Simulation summary

crystal  space group  method  remark  electronic DOS in a window of about ±0.2 eV centered on the Fermi energy [states/eV per atom]
Ag3PtGa3Ge2  P-62m  DFT-PBEsol  doubtful  0.310